Calculated properties

Within r²SCAN, S at the (10-13)[1-210] symmetric tilt grain boundary in hcp Ru (substitutional at Ru site, 1.5 solute atoms/nm²) is found to have a shortest S-Ru distance of 2.36 Å, a Bader charge of the S solute of -0.60 e and an expansion normal to the boundary, relative to the clean one of -0.03 Å.